DFT results

## Lu₃O₈ (space group P6̄2m), lattice parameters set to U₃O₈ values
PBEsol+SOC results
electronic density of states near the Fermi level (within about 0.4 eV): 1.653 states/eV per atom

## Ge3Sc2Se3Te3 (space group R3m), +2.4% biaxial strain in the (0001) plane
rev-vdW-DF2 results
electronic density of states near the Fermi level (within about 0.4 eV): 0.282 states/eV per atom
elastic strain energy: 8.054 meV atom⁻¹
average in-plane stress (σxx + σyy)/2 (tensile > 0): 1.985 GPa

## Ti7P3 (space group P63mc)
HSEsol results
electronic density of states near the Fermi level (within about 0.4 eV): 0.606 states/eV per atom

## MnCo₃Ga₂ (space group P3̄m1), under uniaxial strain of -1.2% in the [11̄00] direction
PBEsol results
electronic density of states near the Fermi level (within about 0.4 eV): 0.652 states/eV per atom
maximum spin magnetic moment on a single atom: 2.782 Bohr magnetons
elastic strain energy: 1.225 meV atom⁻¹
uniaxial stress σ (positive in tension): -2.963 GPa

## Co₂AgS₄ (space group Fd3̄m)
PBEsol results
electronic density of states near the Fermi level (within about 0.4 eV): 0.513 states/eV per atom

## Fe₂TlTe₃ (space group Cmcm), 90° spin spiral
PBEsol results
electronic density of states near the Fermi level (within about 0.4 eV): 0.694 states/eV per atom
maximum spin magnetic moment on a single atom: 1.967 Bohr magnetons
relative energy ΔE (FM start = 0): -17.41 meV per Fe atom

## Ag2CuSnTe4 (space group Aem2)
LDA results
electronic density of states near the Fermi level (within about 0.4 eV): 0.473 states/eV per atom

## Sr₃CaAu₆Ag₂ (space group F222), at p = 1 GPa
LDA results
electronic density of states near the Fermi level (within about 0.4 eV): 0.342 states/eV per atom